Task: estimate the a learned potential, on a structure that the potential relaxed and DFT didn't result for Mn$_8$Pd$_{15}$BeGe$_8$ (F$\bar{4}$3m).
Answer: volume by a learned potential, on a structure that it relaxed and DFT didn't 14.44 Å³ per atom, formation energy by a learned potential, on a structure that it relaxed and DFT didn't -0.427 eV per atom and energy above rivals by a learned potential, on a structure that it relaxed and DFT didn't 70 meV per atom

Q: What does a learned potential, on a structure that the potential relaxed and DFT didn't give for Mg2Sc2Ti5O2N7 (I4/mmm)?
A: The volume by a learned potential, on a structure that it relaxed and DFT didn't is 9.80 Å³ per atom, the formation energy by a learned potential, on a structure that it relaxed and DFT didn't is -2.123 eV per atom and the energy above rivals by a learned potential, on a structure that it relaxed and DFT didn't is 41 meV per atom.

Task: estimate the a learned potential, on a structure that the potential relaxed and DFT didn't result for Be$_7$C$_2$N$_2$ (P$\bar{4}$m2).
Answer: volume by a learned potential, on a structure that it relaxed and DFT didn't 6.76 Å³ per atom, formation energy by a learned potential, on a structure that it relaxed and DFT didn't -0.657 eV per atom and energy above rivals by a learned potential, on a structure that it relaxed and DFT didn't 92 meV per atom

Task: estimate the a learned potential, on a structure that the potential relaxed and DFT didn't result for Hf$_2$SbN$_4$ (Fd$\bar{3}$m).
Answer: volume by a learned potential, on a structure that it relaxed and DFT didn't 13.31 Å³ per atom, formation energy by a learned potential, on a structure that it relaxed and DFT didn't -0.954 eV per atom and energy above rivals by a learned potential, on a structure that it relaxed and DFT didn't 246 meV per atom

Q: What does a learned potential, on a structure that the potential relaxed and DFT didn't give for copper metavanadate (R3)?
A: The volume by a learned potential, on a structure that it relaxed and DFT didn't is 10.62 Å³ per atom, the formation energy by a learned potential, on a structure that it relaxed and DFT didn't is -1.882 eV per atom and the energy above rivals by a learned potential, on a structure that it relaxed and DFT didn't is 127 meV per atom.

Task: estimate the a learned potential, on a structure that the potential relaxed and DFT didn't result for Ba$_4$Nb$_6$O$_{11}$F$_2$ (I4/mmm).
Answer: volume by a learned potential, on a structure that it relaxed and DFT didn't 14.34 Å³ per atom, formation energy by a learned potential, on a structure that it relaxed and DFT didn't -2.862 eV per atom and energy above rivals by a learned potential, on a structure that it relaxed and DFT didn't 149 meV per atom

Task: estimate the a learned potential, on a structure that the potential relaxed and DFT didn't result for ErZnGe (P6$_3$/mmc).
Answer: volume by a learned potential, on a structure that it relaxed and DFT didn't 19.50 Å³ per atom, formation energy by a learned potential, on a structure that it relaxed and DFT didn't -0.649 eV per atom and energy above rivals by a learned potential, on a structure that it relaxed and DFT didn't 44 meV per atom

Task: estimate the a learned potential, on a structure that the potential relaxed and DFT didn't result for SnClF3 (I41/a).
Answer: volume by a learned potential, on a structure that it relaxed and DFT didn't 21.58 Å³ per atom, formation energy by a learned potential, on a structure that it relaxed and DFT didn't -2.189 eV per atom and energy above rivals by a learned potential, on a structure that it relaxed and DFT didn't 53 meV per atom

Task: estimate the a learned potential, on a structure that the potential relaxed and DFT didn't result for Hf$_{10}$Ga$_3$Ge$_4$ (P31m).
Answer: volume by a learned potential, on a structure that it relaxed and DFT didn't 18.99 Å³ per atom, formation energy by a learned potential, on a structure that it relaxed and DFT didn't -0.648 eV per atom and energy above rivals by a learned potential, on a structure that it relaxed and DFT didn't 47 meV per atom

Q: What does a learned potential, on a structure that the potential relaxed and DFT didn't give for V$_3$OsN (Im$\bar{3}$)?
A: The volume by a learned potential, on a structure that it relaxed and DFT didn't is 11.91 Å³ per atom, the formation energy by a learned potential, on a structure that it relaxed and DFT didn't is -0.576 eV per atom and the energy above rivals by a learned potential, on a structure that it relaxed and DFT didn't is 145 meV per atom.

Q: What does a learned potential, on a structure that the potential relaxed and DFT didn't give for BaZr$_9$B$_{12}$Bi$_5$ (P31m)?
A: The volume by a learned potential, on a structure that it relaxed and DFT didn't is 16.46 Å³ per atom, the formation energy by a learned potential, on a structure that it relaxed and DFT didn't is -0.838 eV per atom and the energy above rivals by a learned potential, on a structure that it relaxed and DFT didn't is 81 meV per atom.

Task: estimate the a learned potential, on a structure that the potential relaxed and DFT didn't result for Cu2Co2Te5Se (Pmmn).
Answer: volume by a learned potential, on a structure that it relaxed and DFT didn't 21.97 Å³ per atom, formation energy by a learned potential, on a structure that it relaxed and DFT didn't -0.162 eV per atom and energy above rivals by a learned potential, on a structure that it relaxed and DFT didn't 67 meV per atom

Q: What does a learned potential, on a structure that the potential relaxed and DFT didn't give for Na$_3$GaV$_2$O$_8$ (C2/m)?
A: The volume by a learned potential, on a structure that it relaxed and DFT didn't is 12.34 Å³ per atom, the formation energy by a learned potential, on a structure that it relaxed and DFT didn't is -2.341 eV per atom and the energy above rivals by a learned potential, on a structure that it relaxed and DFT didn't is 14 meV per atom.

Q: What does a learned potential, on a structure that the potential relaxed and DFT didn't give for Sn$_4$As$_2$Se (R$\bar{3}$m)?
A: The volume by a learned potential, on a structure that it relaxed and DFT didn't is 25.37 Å³ per atom, the formation energy by a learned potential, on a structure that it relaxed and DFT didn't is -0.186 eV per atom and the energy above rivals by a learned potential, on a structure that it relaxed and DFT didn't is 26 meV per atom.

Task: estimate the a learned potential, on a structure that the potential relaxed and DFT didn't result for Ti$_2$CuBi$_3$ (P$\bar{4}$m2).
Answer: volume by a learned potential, on a structure that it relaxed and DFT didn't 21.39 Å³ per atom, formation energy by a learned potential, on a structure that it relaxed and DFT didn't -0.072 eV per atom and energy above rivals by a learned potential, on a structure that it relaxed and DFT didn't 102 meV per atom

Q: What does a learned potential, on a structure that the potential relaxed and DFT didn't give for Mg2RuTe3 (P-31m)?
A: The volume by a learned potential, on a structure that it relaxed and DFT didn't is 22.98 Å³ per atom, the formation energy by a learned potential, on a structure that it relaxed and DFT didn't is -0.597 eV per atom and the energy above rivals by a learned potential, on a structure that it relaxed and DFT didn't is 227 meV per atom.

Q: What does a learned potential, on a structure that the potential relaxed and DFT didn't give for YB$_3$S$_6$ (P$\bar{3}$1c)?
A: The volume by a learned potential, on a structure that it relaxed and DFT didn't is 25.53 Å³ per atom, the formation energy by a learned potential, on a structure that it relaxed and DFT didn't is -0.894 eV per atom and the energy above rivals by a learned potential, on a structure that it relaxed and DFT didn't is 100 meV per atom.

Task: estimate the a learned potential, on a structure that the potential relaxed and DFT didn't result for Mg$_3$Pd$_2$ (P4/mbm).
Answer: volume by a learned potential, on a structure that it relaxed and DFT didn't 17.19 Å³ per atom, formation energy by a learned potential, on a structure that it relaxed and DFT didn't -0.583 eV per atom and energy above rivals by a learned potential, on a structure that it relaxed and DFT didn't 49 meV per atom

Q: What does a learned potential, on a structure that the potential relaxed and DFT didn't give for Mg$_3$Pt$_5$Si (P$\bar{6}$2m)?
A: The volume by a learned potential, on a structure that it relaxed and DFT didn't is 15.21 Å³ per atom, the formation energy by a learned potential, on a structure that it relaxed and DFT didn't is -0.706 eV per atom and the energy above rivals by a learned potential, on a structure that it relaxed and DFT didn't is 72 meV per atom.

Task: estimate the a learned potential, on a structure that the potential relaxed and DFT didn't result for Sr7Pd8AuF48 (P-1).
Answer: volume by a learned potential, on a structure that it relaxed and DFT didn't 14.40 Å³ per atom, formation energy by a learned potential, on a structure that it relaxed and DFT didn't -2.239 eV per atom and energy above rivals by a learned potential, on a structure that it relaxed and DFT didn't 40 meV per atom

Q: What does a learned potential, on a structure that the potential relaxed and DFT didn't give for LiYTe5 (Cmcm)?
A: The volume by a learned potential, on a structure that it relaxed and DFT didn't is 34.28 Å³ per atom, the formation energy by a learned potential, on a structure that it relaxed and DFT didn't is -0.805 eV per atom and the energy above rivals by a learned potential, on a structure that it relaxed and DFT didn't is 79 meV per atom.

Task: estimate the a learned potential, on a structure that the potential relaxed and DFT didn't result for V$_4$Mo$_4$Os$_4$Si$_{23}$ (C2).
Answer: volume by a learned potential, on a structure that it relaxed and DFT didn't 13.01 Å³ per atom, formation energy by a learned potential, on a structure that it relaxed and DFT didn't -0.352 eV per atom and energy above rivals by a learned potential, on a structure that it relaxed and DFT didn't 88 meV per atom

Q: What does a learned potential, on a structure that the potential relaxed and DFT didn't give for BeSi$_4$O$_9$ (C2)?
A: The volume by a learned potential, on a structure that it relaxed and DFT didn't is 13.03 Å³ per atom, the formation energy by a learned potential, on a structure that it relaxed and DFT didn't is -3.151 eV per atom and the energy above rivals by a learned potential, on a structure that it relaxed and DFT didn't is 36 meV per atom.

Task: estimate the a learned potential, on a structure that the potential relaxed and DFT didn't result for Mg$_3$Pt$_5$B (P$\bar{6}$2m).
Answer: volume by a learned potential, on a structure that it relaxed and DFT didn't 14.29 Å³ per atom, formation energy by a learned potential, on a structure that it relaxed and DFT didn't -0.630 eV per atom and energy above rivals by a learned potential, on a structure that it relaxed and DFT didn't 51 meV per atom

Q: What does a learned potential, on a structure that the potential relaxed and DFT didn't give for Ta$_3$W$_2$Sn (Cmcm)?
A: The volume by a learned potential, on a structure that it relaxed and DFT didn't is 18.37 Å³ per atom, the formation energy by a learned potential, on a structure that it relaxed and DFT didn't is -0.028 eV per atom and the energy above rivals by a learned potential, on a structure that it relaxed and DFT didn't is 92 meV per atom.

Task: estimate the a learned potential, on a structure that the potential relaxed and DFT didn't result for PbHf$_{24}$Si$_7$O$_{64}$ (P$\bar{4}$2m).
Answer: volume by a learned potential, on a structure that it relaxed and DFT didn't 10.58 Å³ per atom, formation energy by a learned potential, on a structure that it relaxed and DFT didn't -3.617 eV per atom and energy above rivals by a learned potential, on a structure that it relaxed and DFT didn't 58 meV per atom

Q: What does a learned potential, on a structure that the potential relaxed and DFT didn't give for Hf$_9$AlSi$_4$ (Fmmm)?
A: The volume by a learned potential, on a structure that it relaxed and DFT didn't is 18.52 Å³ per atom, the formation energy by a learned potential, on a structure that it relaxed and DFT didn't is -0.692 eV per atom and the energy above rivals by a learned potential, on a structure that it relaxed and DFT didn't is 35 meV per atom.

Task: estimate the a learned potential, on a structure that the potential relaxed and DFT didn't result for Mg6HfO8 (Cmcm).
Answer: volume by a learned potential, on a structure that it relaxed and DFT didn't 10.25 Å³ per atom, formation energy by a learned potential, on a structure that it relaxed and DFT didn't -3.186 eV per atom and energy above rivals by a learned potential, on a structure that it relaxed and DFT didn't 94 meV per atom

Task: estimate the a learned potential, on a structure that the potential relaxed and DFT didn't result for Ir$_2$Ga$_2$Si (Pbcn).
Answer: volume by a learned potential, on a structure that it relaxed and DFT didn't 14.79 Å³ per atom, formation energy by a learned potential, on a structure that it relaxed and DFT didn't -0.529 eV per atom and energy above rivals by a learned potential, on a structure that it relaxed and DFT didn't 56 meV per atom

Q: What does a learned potential, on a structure that the potential relaxed and DFT didn't give for Ti$_2$WO (P6$_3$/mmc)?
A: The volume by a learned potential, on a structure that it relaxed and DFT didn't is 13.01 Å³ per atom, the formation energy by a learned potential, on a structure that it relaxed and DFT didn't is -1.292 eV per atom and the energy above rivals by a learned potential, on a structure that it relaxed and DFT didn't is 178 meV per atom.

Q: What does a learned potential, on a structure that the potential relaxed and DFT didn't give for La$_4$Ru$_3$ (I$\bar{4}$3d)?
A: The volume by a learned potential, on a structure that it relaxed and DFT didn't is 24.73 Å³ per atom, the formation energy by a learned potential, on a structure that it relaxed and DFT didn't is -0.014 eV per atom and the energy above rivals by a learned potential, on a structure that it relaxed and DFT didn't is 148 meV per atom.

Q: What does a learned potential, on a structure that the potential relaxed and DFT didn't give for Co$_9$Ge$_8$B (P$\bar{6}$)?
A: The volume by a learned potential, on a structure that it relaxed and DFT didn't is 13.14 Å³ per atom, the formation energy by a learned potential, on a structure that it relaxed and DFT didn't is -0.133 eV per atom and the energy above rivals by a learned potential, on a structure that it relaxed and DFT didn't is 107 meV per atom.